Computed values

We ran optB86b-vdW on r²SCAN geometries on diffusion of interstitial Cr in Nb in Im-3m, cubic (remark: the same calculation in r2SCAN missed its lab check) and found that its highest saddle-point energy relative to the substitutional solute is 2.63 eV.
We ran RPBE on r²SCAN geometries on diffusion of interstitial Ni in Hf in P6_3/mmc, hexagonal (remark: the same calculation in r2SCAN missed its lab check; a lower path may be missing) and found that its highest saddle-point energy relative to the substitutional solute is 1.08 eV.